DFT results

With DFT (r2SCAN), we obtain for rhombohedral Sc2Cu5Al in No. 166 a formation energy of -0.3 eV/atom.
Calculations on Li2ZnSn in F-43m with DFT-PBE yield a formation energy of -0.3 eV/atom.